{"formula": "Ce5O12Ta2", "sg": "C2/m, no. 12", "xc": "r2SCAN+U", "Ta–O nearest-neighbor distance [Å]": 1.96, "Ce–O nearest-neighbor distance [Å]": 2.40}
{"formula": "PdSbSe3", "sg": "P21/m", "xc": "r2SCAN+rVV10", "mean Bader charge on palladium atoms [e]": 0.26, "mean Bader charge on antimony atoms [e]": 0.95, "mean Bader charge on selenium atoms [e]": -0.40}
{"formula": "AuCu4Ti", "sg": "F-43m, no. 216", "xc": "r2SCAN", "Ti 3d PDOS per atom integrated over occupied states": 2.9, "occupied Ti 3d band center relative to the Fermi level [eV]": -2.11, "Cu 3d PDOS per atom integrated over occupied states": 9.7, "occupied Cu 3d band center relative to the Fermi level [eV]": -3.22, "Au 5d PDOS per atom integrated over occupied states": 9.6, "occupied Au 5d band center relative to the Fermi level [eV]": -5.19}
{"formula": "MoRuTaTi", "sg": "F-43m, no. 216", "xc": "r2SCAN", "Fermi-level density of states g(E_F) in the presence of SOC [per eV per atom]": 0.85}
{"formula": "FeRu4Ti3", "sg": "P4/mmm, no. 123", "xc": "r2SCAN", "spectral reflectance R(λ) at 450 nm [%]": 60, "spectral reflectance R(λ) at 550 nm [%]": 59, "spectral reflectance R(λ) at 633 nm [%]": 59, "spectral reflectance R(λ) at 650 nm [%]": 59}
{"formula": "C20H20N2O8Zn", "sg": "P-1", "xc": "r2SCAN+rVV10", "pressure coefficient of the band gap dE_g/dP [meV/GPa]": 15.9, "calculated band-gap deformation potential dE_g/d ln V [eV]": -0.33, "calculated slope of the minimum direct gap vs. ln(V/V_0) [eV]": -0.39, "bulk modulus under hydrostatic loading [GPa]": 20.5}
{"formula": "O9Sc2Ti4", "sg": "Cc, no. 9", "xc": "r2SCAN+U", "VB1–VB2 splitting in the spin channel of the VBM [eV]": 0.00}
{"formula": "Ca2HfPt4Si3", "sg": "P-4m2, no. 115", "xc": "r2SCAN", "unscreened free-electron (Drude) plasma energy [eV]": 3.48, "smallest principal Drude plasma energy ħω_p [eV]": 2.68, "lowest-energy plasmon [eV]": 15.64, "localized surface plasmon resonance quality factor −ε_1/ε_2 at 633 nm": 0.00, "percentage of solar radiation absorbed by an opaque slab [%]": 46, "visible light transmittance of a 10 nm film [%]": 39}